Calculated properties

formula	system	method	remark	result
AlGeBOx glass (Al:Ge:B = 61:34:5)	-	r²SCAN+rVV10	a learned potential made the glass	mass density ρm 3.676 g cm⁻³; Young's modulus (Y) 113.559 GPa; average coordination number of the cations 4.509; mean bond length 1.791 Å; formation energy E_f -2.604 eV/atom
Si0.321C0.679:H glass (16 at.% H, density 2.452 g/cm³)	-	r²SCAN+rVV10	a learned potential made the glass	harmonic heat capacity at 100 K 0.180 J/g·K; harmonic heat capacity at 150 K 0.348 J/g·K; harmonic heat capacity at 200 K 0.512 J/g·K; harmonic heat capacity at 250 K 0.662 J/g·K; harmonic heat capacity at 300 K 0.795 J/g·K; harmonic heat capacity at 400 K 1.01 J/g·K
Hf-La-O-N glass (cation ratio Hf:La = 78:22, N/(N+O) = 0.44)	-	r²SCAN+rVV10	a learned potential made the glass	amorphous limit of thermal conductivity (Cahill–Pohl) at 300 K 0.81 W/(m K); high-temperature k_min from the Cahill model 0.89 W/(m K); longitudinal elastic wave speed 4.63 km/s; S-wave velocity 2.36 km/s
Si-Mg-Ca-O-N glass (cation ratio Si:Mg:Ca = 58:34:8, N/(N+O) = 0.24)	-	r²SCAN+rVV10	a learned potential made the glass	site-averaged Ca Born charge 2.38 e; site-averaged Mg Born charge 2.04 e; site-averaged N Born charge -2.13 e; site-averaged O Born charge -1.80 e; site-averaged Si Born charge 3.05 e
Zn-doped In2O3 glass (19 cation % Zn)	-	r²SCAN+rVV10	a learned potential made the glass	site-averaged In Born charge 3.25 e; site-averaged O Born charge -2.16 e; site-averaged Zn Born charge 2.14 e
GeGaOx glass (Ge:Ga = 56:44)	-	r²SCAN+rVV10	a learned potential made the glass	mass density ρm 4.514 g cm⁻³; Young's modulus (Y) 75.976 GPa; average coordination number of the cations 4.413; mean bond length 1.829 Å; formation energy E_f -1.806 eV/atom
LaHfBiOx glass (La:Hf:Bi = 50:40:10)	-	r²SCAN+rVV10	a learned potential made the glass	harmonic heat capacity at 500 K 0.329 J/g·K; harmonic heat capacity at 600 K 0.337 J/g·K
zinc gallium oxide glass (Ga/(Zn+Ga) = 0.21)	-	r²SCAN+rVV10	a learned potential made the glass	site-averaged Ga Born charge 2.79 e; site-averaged O Born charge -2.01 e; site-averaged Zn Born charge 2.07 e
Ge–Si–Te glass (32 at.% Ge, 33 at.% Si and 35 at.% Te)	-	r²SCAN+rVV10	a learned potential made the glass; this method failed its lab check; its conductivities tend to be low	κAF at 100 K 0.153 W/(m K); κAF at 150 K 0.166 W/(m K); κAF at 200 K 0.172 W/(m K); κAF at 250 K 0.175 W/(m K); κAF at 400 K 0.178 W/(m K); κAF at 500 K 0.179 W/(m K)
Ge–Se–S glass (28 at.% Ge, 20 at.% Se and 52 at.% S)	-	r²SCAN with HSE06's shift	a learned potential made the glass	refractive index (1550 nm) 2.149
SiAlYOx glass (Si:Al:Y = 36:35:29)	-	r²SCAN+rVV10	a learned potential made the glass	amorphous limit of thermal conductivity (Cahill–Pohl) at 300 K 1.1 W/(m K); high-temperature k_min from the Cahill model 1.3 W/(m K); longitudinal elastic wave speed 6.22 km/s; S-wave velocity 3.43 km/s
As–Se glass (35 at.% As and 65 at.% Se)	-	r²SCAN+rVV10	a learned potential made the glass	mass density ρm 4.416 g cm⁻³; Young's modulus (Y) 15.192 GPa; CN_avg 2.356; mean bond length 2.420 Å; formation energy E_f -0.028 eV/atom
amorphous SrTiO3	In on Sr's site, mean over sites	DFT-HSE06	this method failed its lab check; a learned potential made the glass	effective Hubbard correlation energy U of the defect in the 0 charge state -0.83 eV
amorphous Si2N2O	Bi on Si's site, mean over sites	DFT-HSE06	this method missed its lab check in oxides; a learned potential made the glass; often inside a band	ε_vert(-1→-2) − E_VBM 5.42 eV; vertical charge transition level below the CBM, charge -1 to -2 -0.71 eV
HfO glass (atomic ratio Hf:O = 33.3:66.7)	point defect N_i	DFT-HSE06	this method failed its lab check; a learned potential made the glass	site-to-site spread (1σ) of the (+1/0) transition level above the valence band maximum 0.31 eV; site-to-site spread (1σ) of the (0/-1) transition level above the valence band maximum 0.28 eV; site-to-site spread (1σ) of the (-1/-2) transition level above the valence band maximum 0.49 eV; site-to-site spread (1σ) of the (-2/-3) transition level above the valence band maximum 0.32 eV; site-to-site spread (1σ) of the (+1/-1) transition level above the valence band maximum 0.22 eV; site-to-site spread (1σ) of the (-1/-3) transition level above the valence band maximum 0.28 eV
glassy Co–Fe–B (70 at.% Co, 12 at.% Fe and 18 at.% B)	-	DFT-r2SCAN	a learned potential made the glass	harmonic heat capacity at 100 K 0.230 J/g·K; harmonic heat capacity at 150 K 0.323 J/g·K; harmonic heat capacity at 200 K 0.379 J/g·K; harmonic heat capacity at 250 K 0.413 J/g·K; harmonic heat capacity at 300 K 0.435 J/g·K; harmonic heat capacity at 400 K 0.460 J/g·K